Computed values

Formula & System & Functional & Remark & Infrared intensity I_⊥ (per cell, field perpendicular to the surface plane) [km/mol] \\
\hline
(101) surface of α-cristobalite SiO₂ with 4.9 Q³ silanols/nm² & band of the O-H stretch of hydrogen-bonded OH bonded to Hf and Si (one mode per cell) at the reacting site after the step Hf-O-H* + InMe3 → Hf-O-InMe2* + CH4 (earlier: HfCl4 binds at O-H and loses Cl as HCl, then H2O replaces the grafted group's Cl with OH, releasing HCl (three times)), 1.6 nm² cell & rev-vdW-DF2 & not checked against measurements; the product may have lower forms & 26 \\